Simulation summary

According to LDA, Sr2HfNbO6 [P4/mmm] has an electronic DOS in a window of about ±0.2 eV centered on the Fermi energy of 0.230 states/eV per atom.
According to LDA+SOC, orthorhombic ordered InAs0.5Sb0.5 [C222] has an electronic DOS in a window of about ±0.2 eV centered on the Fermi energy of 0.414 states/eV per atom and a Fermi-surface average of vF of 9.490 10⁵ m/s.
According to GGA-PBE, Ni5Ga2Al3 [P4/mmm] has an electronic DOS in a window of about ±0.2 eV centered on the Fermi energy of 0.419 states/eV per atom.
At the PBE+rVV10L level, trigonal CHf2MoN2 [P3m1] shows an electronic DOS in a window of about ±0.2 eV centered on the Fermi energy of 0.351 states/eV per atom.